Within r2SCAN+D3(BJ)-ATM, titanium aluminide (TiAl) (R3̄m) is found to have an E_f of -0.09 eV per atom. When TiAl (P4/mmm) is measured, the formation enthalpy is -17.4 kcal/mol (298 K).

Ba₂IrO₆ (barium iridium oxide) (Fm3̄m) was studied in SevenNet-l3i5 (machine-learned potential), where its E_f equals -1.49 eV per atom.

Within PBEsol, HfZrC (hafnium zirconium carbide) (P3m1) is found to have an E_f of -0.66 eV per atom.

Within OFR2, PdAuIn2 (P-3m1) (remark: doubtful: it includes the strain energy of another functional's geometry) is found to have an E_f of -0.39 eV per atom.

Within HSE06, the Ti-W-Al compound Ti₃W₃Al₂ (R32) (remark: doubtful: it includes the strain energy of another functional's geometry) is found to have an E_f of -0.14 eV per atom.

Ti₂TaMoC₃ (titanium tantalum molybdenum carbide) (P1̄) was studied in r2SCAN+SOC (remark: doubtful: it includes the strain energy of another functional's geometry), where its E_f equals -0.74 eV per atom.

Within optB88-vdW, AuAgCs₂Br₅Cl (Fmm2) is found to have an E_f of -1.42 eV per atom.

Cd₄MgSe₂Te₃ (R3m) was studied in LDA, where its E_f equals -0.47 eV per atom.

K₂MgSnTe₄ (potassium magnesium tin telluride) (I4̄2m) was studied in HSE06, where its E_f equals -0.87 eV per atom.

Within PBEsol, Zn₃CuS₄ (zinc copper sulfide) (P4̄3m) is found to have an E_f of -0.62 eV per atom.

Within PBEsol, Al₃BP₃As (Pmm2) is found to have an E_f of -0.31 eV per atom.

Within HSE06, NiCu (I41/amd) (remark: doubtful: it includes the strain energy of another functional's geometry) is found to have an E_f of 0.16 eV per atom.

Zr₂TiPd₄Sb₄ (zirconium titanium palladium antimonide) (I4̄2m) was studied in r²SCAN, where its E_f equals -0.78 eV per atom.

Within SevenNet-0 (machine-learned potential), PdNiCs₂C₄N₄Br₂ (I4/mmm) is found to have an E_f of -0.35 eV per atom.

Al₂Ga₄PSb₅ (R3) was studied in r²SCAN, where its E_f equals -0.24 eV per atom.

Fe₃As (iron arsenide) (P6₃/mmc) was studied in r2SCAN+rVV10 (remark: doubtful: it includes the strain energy of another functional's geometry), where its E_f equals -0.04 eV per atom.